Calculated properties

Within r2SCAN+rVV10, tetragonal Rb₃AgI₂ (I4/mmm, no. 139) is found to have an average atomic basin volume of rubidium from Bader analysis of 31.7 Å^3, an average atomic basin volume of silver from Bader analysis of 60.4 Å^3 and an average atomic basin volume of iodine from Bader analysis of 64.6 Å^3.
Within r2SCAN, tetragonal ZrFe₂Si₂ (I4/mmm, no. 139) is found to have an average atomic basin volume of zirconium from Bader analysis of 13.9 Å^3, an average atomic basin volume of iron from Bader analysis of 12.3 Å^3 and an average atomic basin volume of silicon from Bader analysis of 16.4 Å^3.
RaMgSi (P4/nmm) was studied in r2SCAN, where its average atomic basin volume of radium from Bader analysis equals 35.5 Å^3, its average atomic basin volume of magnesium from Bader analysis equals 7.7 Å^3 and its average atomic basin volume of silicon from Bader analysis equals 46.8 Å^3.
Within r2SCAN+rVV10, La4SbTe7 (P-4m2) is found to have an average atomic basin volume of lanthanum from Bader analysis of 22.6 Å^3, an average atomic basin volume of antimony from Bader analysis of 31.8 Å^3 and an average atomic basin volume of tellurium from Bader analysis of 36.7 Å^3.
Within r2SCAN+rVV10, tetragonal Sc₅Bi₄Te (I4/m, no. 87) is found to have an average atomic basin volume of scandium from Bader analysis of 12.7 Å^3, an average atomic basin volume of bismuth from Bader analysis of 40.5 Å^3 and an average atomic basin volume of tellurium from Bader analysis of 38.9 Å^3.
monoclinic Hf₃Cu₂Ga₄ (C2/m, no. 12) was studied in r2SCAN, where its average atomic basin volume of hafnium from Bader analysis equals 15.0 Å^3, its average atomic basin volume of copper from Bader analysis equals 15.2 Å^3 and its average atomic basin volume of gallium from Bader analysis equals 17.8 Å^3.
triclinic BaSr₂Si₃O₉ (P1̄, no. 2) was studied in r2SCAN, where its average atomic basin volume of barium from Bader analysis equals 25.4 Å^3, its average atomic basin volume of strontium from Bader analysis equals 16.7 Å^3, its average atomic basin volume of silicon from Bader analysis equals 2.8 Å^3 and its average atomic basin volume of oxygen from Bader analysis equals 16.7 Å^3.
Within r2SCAN, trigonal SrInIrO₆ (P3̄1c, no. 163) is found to have an average atomic basin volume of strontium from Bader analysis of 17.8 Å^3, an average atomic basin volume of indium from Bader analysis of 12.2 Å^3, an average atomic basin volume of iridium from Bader analysis of 10.2 Å^3 and an average atomic basin volume of oxygen from Bader analysis of 15.3 Å^3.
LaCo2Cu (R3m) was studied in r2SCAN, where its average atomic basin volume of lanthanum from Bader analysis equals 23.2 Å^3, its average atomic basin volume of cobalt from Bader analysis equals 16.4 Å^3 and its average atomic basin volume of copper from Bader analysis equals 16.3 Å^3.
Within r2SCAN, orthorhombic Sc₄GeCBi (Cmcm, no. 63) is found to have an average atomic basin volume of scandium from Bader analysis of 11.9 Å^3, an average atomic basin volume of germanium from Bader analysis of 37.7 Å^3, an average atomic basin volume of carbon from Bader analysis of 16.4 Å^3 and an average atomic basin volume of bismuth from Bader analysis of 41.1 Å^3.
rhombohedral In₂ZrNb₂S₆ (R32, no. 155) was studied in r2SCAN+rVV10, where its average atomic basin volume of indium from Bader analysis equals 28.9 Å^3, its average atomic basin volume of zirconium from Bader analysis equals 13.0 Å^3, its average atomic basin volume of niobium from Bader analysis equals 13.4 Å^3 and its average atomic basin volume of sulfur from Bader analysis equals 24.3 Å^3.
Within r2SCAN+rVV10, Rb3KI4 (P2/c) is found to have an average atomic basin volume of rubidium from Bader analysis of 30.5 Å^3, an average atomic basin volume of potassium from Bader analysis of 23.7 Å^3 and an average atomic basin volume of iodine from Bader analysis of 64.3 Å^3.
Within r2SCAN, La2Cu3AlGe4 (P-4m2) is found to have an average atomic basin volume of lanthanum from Bader analysis of 21.7 Å^3, an average atomic basin volume of copper from Bader analysis of 15.0 Å^3, an average atomic basin volume of aluminum from Bader analysis of 9.3 Å^3 and an average atomic basin volume of germanium from Bader analysis of 22.1 Å^3.
Within r2SCAN, rhombohedral La₂Ni₁₆Ga (R3m, no. 160) is found to have an average atomic basin volume of lanthanum from Bader analysis of 18.9 Å^3, an average atomic basin volume of nickel from Bader analysis of 12.2 Å^3 and an average atomic basin volume of gallium from Bader analysis of 11.9 Å^3.
Within r2SCAN, tetragonal ScPt₅B (P4/mmm, no. 123) is found to have an average atomic basin volume of scandium from Bader analysis of 8.9 Å^3, an average atomic basin volume of platinum from Bader analysis of 17.2 Å^3 and an average atomic basin volume of boron from Bader analysis of 6.7 Å^3.
monoclinic C₇H₁₅N₃O₅ (P2₁, no. 4) was studied in r2SCAN+rVV10, where its average atomic basin volume of carbon from Bader analysis equals 6.5 Å^3, its average atomic basin volume of hydrogen from Bader analysis equals 4.3 Å^3, its average atomic basin volume of oxygen from Bader analysis equals 17.4 Å^3 and its average atomic basin volume of nitrogen from Bader analysis equals 13.2 Å^3.
monoclinic Cs₂Na₂IrO₄ (C2/m, no. 12) was studied in r2SCAN, where its average atomic basin volume of cesium from Bader analysis equals 32.2 Å^3, its average atomic basin volume of sodium from Bader analysis equals 8.3 Å^3, its average atomic basin volume of iridium from Bader analysis equals 20.2 Å^3 and its average atomic basin volume of oxygen from Bader analysis equals 15.9 Å^3.
Within r2SCAN, cubic scandium fluoride is found to have an average atomic basin volume of scandium from Bader analysis of 8.2 Å^3 and an average atomic basin volume of fluorine from Bader analysis of 16.8 Å^3.
orthorhombic BaLaAuTeSe₂ (Cmcm, no. 63) was studied in r2SCAN+rVV10, where its average atomic basin volume of barium from Bader analysis equals 28.1 Å^3, its average atomic basin volume of lanthanum from Bader analysis equals 21.9 Å^3, its average atomic basin volume of gold from Bader analysis equals 25.1 Å^3, its average atomic basin volume of tellurium from Bader analysis equals 38.1 Å^3 and its average atomic basin volume of selenium from Bader analysis equals 35.9 Å^3.
orthorhombic RbCu₂TaTe₄ (Ama2, no. 40) was studied in r2SCAN+rVV10, where its average atomic basin volume of rubidium from Bader analysis equals 30.2 Å^3, its average atomic basin volume of copper from Bader analysis equals 15.9 Å^3, its average atomic basin volume of tantalum from Bader analysis equals 17.2 Å^3 and its average atomic basin volume of tellurium from Bader analysis equals 41.9 Å^3.
Within r2SCAN+rVV10, tetragonal RbCaIBr₂ (P4mm, no. 99) is found to have an average atomic basin volume of rubidium from Bader analysis of 32.0 Å^3, an average atomic basin volume of calcium from Bader analysis of 13.5 Å^3, an average atomic basin volume of iodine from Bader analysis of 58.0 Å^3 and an average atomic basin volume of bromine from Bader analysis of 43.1 Å^3.
orthorhombic Tl₄Bi₂S₅ (Pnma, no. 62) was studied in r2SCAN+rVV10, where its average atomic basin volume of thallium from Bader analysis equals 29.9 Å^3, its average atomic basin volume of bismuth from Bader analysis equals 22.1 Å^3 and its average atomic basin volume of sulfur from Bader analysis equals 27.1 Å^3.
Within r2SCAN, rhombohedral BaSr₃In₃ (R3̄m, no. 166) is found to have an average atomic basin volume of barium from Bader analysis of 33.6 Å^3, an average atomic basin volume of strontium from Bader analysis of 25.2 Å^3 and an average atomic basin volume of indium from Bader analysis of 55.5 Å^3.
Sr3Sc4O9 (R3) was studied in r2SCAN, where its average atomic basin volume of strontium from Bader analysis equals 17.4 Å^3, its average atomic basin volume of scandium from Bader analysis equals 8.6 Å^3 and its average atomic basin volume of oxygen from Bader analysis equals 14.7 Å^3.